optB88-vdW predicts that SrAu4Sb (F-43m) has an E_f of -0.42 eV/atom.

BEEF-vdW predicts that the Ta-Nb-Ni compound TaNbNi6 (Cmmm, no. 65) has an E_f of -0.32 eV/atom.

HSE06 hybrid DFT predicts that Cd2Zn3S5 (cadmium zinc sulfide) (Imm2, no. 44) (remark: doubtful: it includes the strain energy of another functional's geometry) has an E_f of -0.89 eV/atom.

r2SCAN meta-GGA predicts that ScSbSe3 (P21/m, no. 11) has an E_f of -1.10 eV/atom.

LAK gives the Co-In-Sn compound CoInSn4 (P4/mmm, no. 123) an E_f of 0.27 eV/atom.

DFT-LDA gives lead sesquioxide (Pb2O3) (P21/c, no. 14) (remark: doubtful: it includes the strain energy of another functional's geometry) an E_f of -1.28 eV/atom. Measurements on it find a formation enthalpy of -1.019 eV/atom (298 K).

HSE06 hybrid DFT gives Al4NP3 (R3m, no. 160) an E_f of -0.66 eV/atom.

HSE06 hybrid DFT gives Ag2CuGeS4 (I-4) (remark: doubtful: it includes the strain energy of another functional's geometry) an E_f of -0.26 eV/atom.

HSE06 hybrid DFT predicts that MgVRu2 (P4/mmm) (remark: doubtful: it includes the strain energy of another functional's geometry) has an E_f of -0.38 eV/atom.

DFT (PBEsol) predicts that LiHgN (lithium mercury nitride) (R3m, no. 160) has an E_f of -0.29 eV/atom.

optB86b-vdW gives Al2C (P-3m1) an E_f of 0.23 eV/atom.

DFT (PBEsol) gives KC2S2 (I4/mmm) an E_f of -0.18 eV/atom.

r²SCAN+rVV10+SOC gives the Mg-Cd-Pt-In compound MgCd3Pt4In4 (P-43m, no. 215) an E_f of -0.46 eV/atom.

DFT (PBEsol) gives Na2TlSbSe4 (I-42m, no. 121) an E_f of -0.52 eV/atom.

DFT (PBEsol) gives ScHf4Cu (P4/mmm) an E_f of -0.04 eV/atom.

HSE06 hybrid DFT gives the V-Zn compound VZn2 (P6/mmm, no. 191) (remark: not the ground state; doubtful: it includes the strain energy of another functional's geometry) an E_f of 0.14 eV/atom.

RPA@r²SCAN predicts that Nb6C2ON3 (Cm, no. 8) has an E_f of -1.07 eV/atom.

vdW-DF2 predicts that Ba4CaTe5 (barium calcium telluride) (I4/mmm, no. 139) has an E_f of -1.86 eV/atom.

WC gives RbBiIn2I6 (rubidium bismuth indium iodide) (R3, no. 146) (remark: doubtful: it includes the strain energy of another functional's geometry) an E_f of -0.79 eV/atom.

MS-PBEl predicts that Y4Hf3ZrAs4 (yttrium hafnium zirconium arsenide) (C2/m, no. 12) (remark: doubtful: it includes the strain energy of another functional's geometry) has an E_f of -1.00 eV/atom.

HSE06 hybrid DFT gives the Ag-Pd-Zn compound AgPdZn2 (P4/mmm, no. 123) (remark: doubtful: it includes the strain energy of another functional's geometry) an E_f of -0.37 eV/atom.

PET-OMat-S (machine-learned potential) gives Ca2PtInN (calcium platinum indium nitride) (P4/mmm, no. 123) an E_f of -0.55 eV/atom.

MACE-MPA-0 (machine-learned potential) gives KCuC2 (P4/mmm) an E_f of 0.21 eV/atom.

PET-MAD-S 1.6 (machine-learned potential) gives Rb4ZnAs2 (rubidium zinc arsenide) (R-3m, no. 166) an E_f of -0.58 eV/atom.

r2SCAN meta-GGA gives VCr3S6 (vanadium chromium sulfide) (R-3, no. 148) (remark: not the ground state) an E_f of -1.13 eV/atom.

RPA@r²SCAN predicts that Sr2SeH2 (I4/mmm, no. 139) has an E_f of -1.30 eV/atom.

SOGGA predicts that ScTi2N3 (scandium titanium nitride) (P-3m1, no. 164) has an E_f of -2.00 eV/atom.

r2SCAN meta-GGA gives TaSi (tantalum silicide) (I41md, no. 109) an E_f of -0.12 eV/atom.

r2SCAN meta-GGA predicts that Y3ScC2S2 (P3m1, no. 156) has an E_f of -1.55 eV/atom.

AM05 gives the Zr-Cu-Al compound Zr2CuAl2 (P4/mbm, no. 127) (remark: doubtful: it includes the strain energy of another functional's geometry) an E_f of -0.37 eV/atom.

MS1 gives Sr2AgAuPd2Si4 (C222) an E_f of -0.51 eV/atom.

vdW-DF3-opt2 predicts that Ta2V2W3 (R-3m) has an E_f of -0.06 eV/atom.